Computed values

| formula | symmetry | case | functional | remark | result |
|---|---|---|---|---|---|
| Ca₂Fe₂As₃P | Pm | double counting: fixed, bands: pbesol, kelvin: 600 | PBEsol+DMFT at 600 K with a fixed double counting, paramagnetic | - | DMFT bandgap Eg in the PM phase 0.0 eV; DMFT mass renormalization 1.97; linear specific-heat coefficient γ (DMFT, per f.u.) 22.0 mJ/(mol K²); largest persistent on-site moment along one axis in the paramagnetic DMFT solution 0.87 Bohr magnetons; maximum root-mean-square z component of the instantaneous local moment in DMFT 2.02 Bohr magnetons |
| In2Ge | P-1 | - | r2SCAN meta-GGA | - | density 6.49 g/cm3; crystal binding energy relative to isolated atoms 2.87 eV per atom; density of states at the Fermi level 0.31 per eV per atom |
| Al₂RhSe₅ | R-3m | - | r2SCAN+rVV10 | - | cell volume per atom 23.0 Å^3/atom |
| BeSiO₃(0001) | R-3 | - | r2SCAN meta-GGA | - | surface energy per unit area 0.20 J/m^2 |
| LuCr2Mo5O12 | R3 | - | r2SCAN+U | the magnetic order is undecided | magnetic moment 0.15 μ_B/atom |
| GdTaB₄ | P6/mmm | - | r2SCAN meta-GGA | the magnetic order is undecided | maximum on-site magnetic moment 7.00 Bohr magnetons; magnetic polarization J 0.00 T; magnitude of the spin polarization at the Fermi level 0.00 %; energy of the lowest non-ferromagnetic order relative to the ferromagnetic state -3 meV per magnetic atom |
| KCoO₂(101) | P1 | - | r2SCAN meta-GGA | may be polar | surface energy per unit area 0.36 J/m^2 |
| FePdPt | Cmmm | - | r2SCAN meta-GGA | - | density 13.84 g/cm3; E_hull (compound itself excluded from the hull) 10 meV/atom; crystal binding energy relative to isolated atoms 5.06 eV per atom; density of states at the Fermi level 0.66 per eV per atom |